Computed values

DFT-PBEsol predicts that monoclinic zirconium titanium molybdenum carbide Zr2Ti2MoC4 (Cm) has a volume of 12.2 Å³/atom.

DFT-PBEsol gives the (101) surface of Sr2BiF2 (I4/mmm) (11.6 Å film) (remark: doubtful) a density of states within about 0.2 eV of the Fermi level of 0.115 states/eV per atom.

OFR2 gives tetragonal lanthanum platinum boride LaPt3B (P4mm) a density of states within about 0.4 eV of the Fermi level of 0.184 states/eV per atom.

DSH gives Pb_Si in stannite Cu2ZnSiTe4 (I-42m) (substituted fraction x = 1/5) (remark: doubtful) a theoretical widest gap near the Fermi level of 0.799 eV and a theoretical gap between filled and empty levels of 0.799 eV. In the lab, undoped Cu2ZnSiTe4 (tetragonal, I-42m) shows a band gap of 1.47 eV.